DFT results

compound & symmetry & system & method & remark & electron effective mass [m_e] \\
\hline
SnGe4Te5 & I4/mmm, no. 139 & - & PBE & doubtful: the gap is so narrow that the bands may be inverted & 0.12 \\
MgZnSn2O6 & R3, no. 146 & - & r2SCAN+D3(BJ) & - & 0.27 \\
SbSeI & Pnma & +1% uniaxial strain along [100] & PBEsol+D3(BJ) & - & 0.25 \\
YIn2GaO6 & P-6m2, no. 187 & - & rVV10 & - & 0.19 \\
Cd2Zn3SeTe4 & Imm2, no. 44 & - & LDA & - & 0.07 \\
Ba2ZrPbO6 & P4/mmm & -1% biaxial strain in the (110) plane & PBE & - & 0.30 \\
PbSi9 & I-4 & - & PBE & - & 0.27 \\
Mg2ZnO3 & P-3m1, no. 164 & (0001) in-plane biaxial strain of -1.2% & LDA & - & 0.34 \\